Calculated properties

Calculations on Ca$_{3}$Y$_{2}$Si$_{3}$O$_{12}$ (Ia-3d) with r²SCAN yield an E$_{hull}$ of 19 meV per atom, an E$_{coh}$ of 6.56 eV per atom and a ρ$_{calc}$ of 3.86 g/cm^3.